Computed values

crystal	symmetry	theory	deformation potential constant E_1 for electrons [eV]
MgSbO₃	R3	strained cells' levels (r2SCAN, without spin-orbit coupling)	3.9
Cu₂Al₂Te₃S	C2	strained cells' levels (r2SCAN, without spin-orbit coupling)	3.3